DFT results

Crystal  Symmetry  Functional  Electronic density of states near the Fermi level (within about 0.2 eV) [states/eV per atom]
Ta₄Zr  I4/m  LDA  1.454